| Compound | Symmetry | Method | Remark | m_e* [m_e] |
|---|---|---|---|---|
| TiSi5C6 | P3m1 | LDA | - | 0.49 |
| Li3TaS4 | P-43m | GGA-PBEsol | doubtful | 1.36 |